Simulation summary

When SbNO in No. 9 is calculated with AFQMC, the E<sub>coh</sub> per atom is 3.460 eV per atom. When CsCl<sub>3</sub> in No. 166 is calculated with AFQMC, the E<sub>coh</sub> per atom is 2.419 eV per atom. When GaAsO4 in Cmmm is calculated with AFQMC, the E<sub>coh</sub> per atom is 4.502 eV per atom. When CO<sub>2</sub> in No. 33 is calculated with AFQMC, the E<sub>coh</sub> per atom is 5.277 eV per atom. We ran AFQMC on CdSiP<sub>2</sub> in No. 122 and found that its E<sub>coh</sub> per atom is 3.497 eV per atom. When LiSrP in No. 187 is calculated with AFQMC, the E<sub>coh</sub> per atom is 3.302 eV per atom. We ran AFQMC on Rb<sub>2</sub>TlKH<sub>4</sub> in No. 65 and found that its E<sub>coh</sub> per atom is 1.812 eV per atom. We ran AFQMC on MgIn2SnN4 in I-42m and found that its E<sub>coh</sub> per atom is 3.991 eV per atom. When ZnInAsTe in No. 160 is calculated with AFQMC, the E<sub>coh</sub> per atom is 2.774 eV per atom. When Bi2S2BrCl in Pmm2 is calculated with AFQMC, the E<sub>coh</sub> per atom is 2.967 eV per atom. We ran AFQMC on Ba4TeSeH4 in Cmmm and found that its E<sub>coh</sub> per atom is 3.412 eV per atom. When HgGaSeI in No. 156 is calculated with AFQMC, the E<sub>coh</sub> per atom is 2.323 eV per atom. We ran AFQMC on AlB2As2Sb in P3m1 and found that its E<sub>coh</sub> per atom is 4.048 eV per atom. When SrP<sub>3</sub> in No. 12 is calculated with AFQMC, the E<sub>coh</sub> per atom is 3.797 eV per atom. When KBO<sub>2</sub> in No. 122 is calculated with AFQMC, the E<sub>coh</sub> per atom is 5.386 eV per atom. We ran AFQMC on AlSeCl in No. 2 and found that its E<sub>coh</sub> per atom is 3.909 eV per atom.